Sn6Si5C (No. 156) by GGA-PBEsol → lattice parameter a 4.066 Å, lattice constant c 20.86 Å, volumetric mass density 4.807 g/cm³, mean nearest-neighbor separation 2.457 Å
Ca2SbVO6 (No. 87) by GGA-PBE → lattice parameter a 5.511 Å, lattice constant c 7.951 Å, volumetric mass density 4.797 g/cm³, mean nearest-neighbor separation 2.082 Å